compound & space group & method & result \\
\hline
tetragonal NaCuO & #139 & r2SCAN & density 3.81 g/cm³; E_compound − E_competing phases -50 meV atom⁻¹; cohesive energy of the solid 3.71 eV/atom \\
PrMgSi2 & I41/amd & r2SCAN & density 4.35 g/cm³; E_compound − E_competing phases -28 meV atom⁻¹; total DOS at the Fermi energy 0.20 per eV per atom \\